Computed values

Within BLYP, Mo$_{7}$Ta [#123] is found to have a volume of 16.7 A^3/atom.

MnSr$_{2}$O$_{3}$ [#71] (-0.5% uniaxial strain along [010]) was studied in rigid-ion Morse (force field) (remark: doubtful: it relaxed to a cell whose proportions differ from the given one's by over 8%), where its volume equals 15.6 A^3/atom.

TaNb5 [Cmmm] was studied in DFT-LDA, where its volume equals 17.4 A^3/atom.

Within OFR2, InPd$_{3}$ [#221] (+0.75% biaxial strain in the (111) plane) is found to have a volume of 15.8 A^3/atom.

Within r²SCAN+D3(BJ), Al$_{2}$B$_{3}$N$_{5}$ [#160] (-1.5% biaxial strain in the (0001) plane) is found to have a volume of 7.4 A^3/atom.

Sn$_{2}$CaSrO$_{6}$ [#44] was studied in SevenNet-0+D3(BJ) (machine-learned potential), where its volume equals 13.1 A^3/atom.

Within r2SCAN meta-GGA, Ir$_{2}$AsPO$_{8}$ [#44] is found to have a volume of 9.8 A^3/atom.

Within r²SCAN+D3(BJ), RbAlC2O6 [R-3] is found to have a volume of 12.0 A^3/atom.

Within PET-OMat-S (machine-learned potential), GeSi6C [R3m] (+0.8% uniaxial strain along [1-100]) is found to have a volume of 18.4 A^3/atom.

CuLiC$_{2}$ [#123] was studied in rev-vdW-DF2, where its volume equals 13.7 A^3/atom.

TaV2N3 [P4/mmm] was studied in r2SCAN meta-GGA, where its volume equals 11.0 A^3/atom.

Hf$_{4}$SiC$_{2}$S [#187] was studied in BEEF-vdW, where its volume equals 15.3 A^3/atom.

AuRaOF [#129] was studied in HSE06 hybrid DFT, where its volume equals 18.4 A^3/atom.

Within r2SCAN meta-GGA, ZrCuSiAs-type ZnLaAsO [#129] is found to have a volume of 19.0 A^3/atom.

cubic MoBaO$_{3}$ was studied in HSE12s, where its volume equals 12.8 A^3/atom.

Within PET-OMAD-S (machine-learned potential), GaHf$_{2}$Ge$_{3}$ [#166] is found to have a volume of 17.5 A^3/atom.